ωB97M-V/SMD//B3LYP-D4 run on the aqueous cleavage of the Si-O bond of Si(C(CH3)3)(OH)2-OSiH3 (a cluster model of a low-k film or a silane's monolayer) by water (helped by H3PO4), 3 further explicit waters, etchant at 1 mol/L, associative path (remark: this method missed its lab check; in ωB97M-V/SMD it lies below a neighboring minimum, so is no barrier from that side; a structure keeps a stray imaginary mode) finished: Gibbs energy of the second transition state relative to the separated reactants (Si-O breaks and H transfer, 25 °C) = 108.5 kJ/mol
r2SCAN run on Bi2 O2 Se1 in I4/mmm, #139, cleavage along the (001) plane, anti-ThCr2Si2-type structure, cut between atomic planes 1.81 Å apart, with Se outermost on one side and Bi on the other (remark: on a k-mesh that may miss the band edges) finished: computed band gap (at a rigid opening of 0.15 Å) = 0.64 eV, computed band gap (at a rigid opening of 0.3 Å) = 0.42 eV, computed band gap (at a rigid opening of 0.45 Å) = 0.19 eV, computed band gap (at a rigid opening of 0.6 Å) = 0.00 eV, computed band gap (at a rigid opening of 0.8 Å) = 0.00 eV, computed band gap (at a rigid opening of 0.91 Å) = 0.00 eV
r2SCAN run on rutile SnO2 in P42/mnm, Al on Sn's site next to In on Sn's site, in its lowest form at each charge (remark: the pair may not be bound; not checked against measurements) finished: lowest principal value of the elastic dipole (positive if it expands the crystal) (charge -2, Fermi level at the valence band top) = -6.2 eV, middle principal value of the elastic dipole (positive if it expands the crystal) (charge -2, Fermi level at the valence band top) = -3.7 eV, highest principal value of the elastic dipole (positive if it expands the crystal) (charge -2, Fermi level at the valence band top) = -1.1 eV
RPBE//rev-vdW-DF2 run on the reaction AlH(CH3)2* → Al(CH3)2* + H* on Al-terminated RuAl(100) precovered with 1.9 chd per nm², 1.61 nm² cell, chd: 1,3-cyclohexadiene (remark: this method puts whole depositions too far uphill; the program warned about an electronic state) finished: reaction energy (each species adsorbed separately) = 0.77 eV
r2SCAN run on N1 V2 in P-31m, #162, vacancy-mediated chromium diffusion, substituting for V, as a complex with a vacant V site finished: Bader charge of Cr (in the lowest state) = 0.70 e, magnetic moment of Cr (in the lowest state) = 1.83 μB, relaxation volume (in the lowest state) = -3.2 Å³, shortest Cr-N distance (in the lowest state) = 1.94 Å
r2SCAN+rVV10//rev-vdW-DF2 run on Ir(acac)3* ⟶ Ir(CH3C(O)CC(CH3)O)(acac)2* + H* over Ir(111) at a precoverage of 3.7 CO nm⁻², 1.61 nm² cell, acac: acetylacetonate (remark: the same calculation in rev-vdW-DF2 missed its lab check on clean surfaces' barriers) finished: activation barrier from the adsorbed reactant = 0.55 eV, energy of the transition state less that on the clean surface, both relative to the gas = 0.65 eV
RPBE ΔSCF on r2SCAN+rVV10 geometries run on uncovered (110) face of tungsten, surface W atom (bonded to 10 W, and to B of the adsorbate; level with the adsorbate-free surface's top heavy atom) beside the adsorbed product of the step B2H6 → H* + B2H5* (B2H6 dissociates at its B-H bond), at a coverage of 0.88/nm² (remark: its lab check passed, but had no case like this; the product may have lower forms) finished: core-level W 4f7/2 binding energy (from the Fermi level, calibrated to one measured line) = 31.14 eV, core-level W 4f7/2 binding-energy shift (relative to the substrate's own line) = -0.25 eV
HISS run on N on O's site near the interface of amorphous Al2O3 on amorphous InGa3Zn2O8, 1.2 Å into the amorphous Al2O3 from interface 1, at a site bonded to 2 Al + 1 Ga (remark: one site in one model; includes a wider rearrangement of the stack; not converged with the cell's size; an unsure charge correction; the same calculation in HSE06 missed its lab check) finished: effective correlation energy U (charge +4) = 0.64 eV, effective correlation energy U (charge +3) = -0.46 eV